First-principles data

Q: What does HSE give for Hg5O4Cl2 (space group Ibam)?
A: The calculated VBM–CBM gap is 1.42 eV.

Q: What does r²SCAN give for Y6N5 (space group C2/m)?
A: The ⟨q_Bader⟩(Y) is 1.79 e and the ⟨q_Bader⟩(N) is -2.01 e.

Task: estimate the r2SCAN+rVV10 result for SnIBr (space group P3m1).
Answer: DOS effective mass m_d* of the conduction band 0.45 m_0, electron effective density of states (Nc) at 300 K 7.7e+18 per cm³, energy separation between the two lowest conduction bands 1.02 eV, valence-band hole effective mass 1.0 m_0, m_dh* 2.2 m_0 and effective DOS N_v (T = 300 K) 8.2e+19 per cm³

Task: estimate the r²SCAN result for NbIrSi (space group P2_1/m).
Answer: CIELAB lightness 79, redness (a*) 0.00, color parameter b* 3 and CIELAB chroma C* 3

Task: estimate the HSE result for La2NiPdO6 (space group C2/m).
Answer: largest magnitude of the magnetisation integrated over one Ni-centred atomic sphere 1.64 Bohr magnetons

Q: What does r²SCAN give for Ti2PdPtIn2 (space group P-6m2)?
A: The modulus of rigidity is 44.5 GPa, the tensile modulus is 121 GPa, the ν is 0.36, the ρ is 9.96 g cm⁻³, the modulus of hydrostatic compression is 137 GPa and the elastic anisotropy index Aᵁ is 0.69.

Q: What does r²SCAN give for CaZrIr2 (space group P4/mmm)?
A: The formation energy per atom is -0.71 eV/atom.

Task: estimate the r2SCAN+U result for CrTiWO6 (space group P4_2nm).
Answer: unsigned quadrupole coupling constant (QCC) of Ti 14.3 MHz, highest nuclear quadrupole resonance frequency of titanium 2.98 MHz, V_zz(W) -13.0 ×10²¹ V/m² and EFG asymmetry (W) 0.49